Calculated properties

DFT-r2SCAN run on α-Ga2O3 (R-3c) with Ge on 6.25% of the Ga sites (2.6×10²¹ cm⁻³), periodic array of neutral dopants, at the undoped r2SCAN lattice (remark: not checked against measurements) finished: change from spin-orbit coupling in the Fermi level's depth in the band (undoped host with as many electrons in rigid bands) = 0.000 eV
r2SCAN+rVV10 run on cluster of 5 Pt atoms on the bare NiAl(110) surface, lowest form found, unreacted with the surface (remark: this method missed its lab check; a larger cell may hold a lower, longer shape; rests on an intact structure that is metastable against reacting with the surface) finished: binding energy per atom against isolated adatoms (positive if bound) = 0.22 eV, energy to detach one atom as an isolated adatom = 0.38 eV, energy per atom relative to the bulk metal = 0.20 eV, binding energy per atom against free atoms (positive if bound) = 5.91 eV, energy to split into adsorbed clusters of 3 and 2 atoms = 0.43 eV